DFT results

Task: estimate the PBE result for hexagonal Zr10Al3Sb3 in #189 ((0001) biaxial strain, ε = +1.2%).
Answer: strain perpendicular to the (0001) plane -0.537 %

Task: estimate the PBE result for hexagonal Ge3Si3N8 in #174 ((0001) biaxial strain, ε = +1%).
Answer: strain perpendicular to the (0001) plane -0.382 %

Q: What does PBE give for trigonal CdZnO2 in #156 ((0001) biaxial strain, ε = +0.75%)?
A: The strain perpendicular to the (0001) plane is -0.704 %.

Task: estimate the rev-vdW-DF2 result for rhombohedral Sn5C4Ge in #160 ((0001) biaxial strain, ε = +1.5%).
Answer: strain perpendicular to the (0001) plane -1.455 %

Task: estimate the PBE+D3(BJ) result for trigonal In3GaTeSe3 in #156 ((0001) biaxial strain, ε = -1.2%).
Answer: strain perpendicular to the (0001) plane 0.853 %

Task: estimate the PBEsol result for rhombohedral Hf2ZrCr2N5 in #160 ((0001) biaxial strain, ε = +1%).
Answer: strain perpendicular to the (0001) plane -0.833 %

Q: What does PBEsol give for ilmenite-type MnSnO3 in R-3 (+1.5% biaxial strain in the (0001) plane)?
A: The strain perpendicular to the (0001) plane is -1.660 %.

Task: estimate the PBE result for trigonal Ta6C2N in #149 ((0001) biaxial strain, ε = +0.75%).
Answer: strain perpendicular to the (0001) plane -0.582 %